Al4SbAs3 [P-43m, #215] by HSE (remark: doubtful: it includes the strain energy of another functional's geometry) → energy of mixing ΔE_mix (reference states: AlAs and AlSb, both in space group F-43m) 29.84 meV atom⁻¹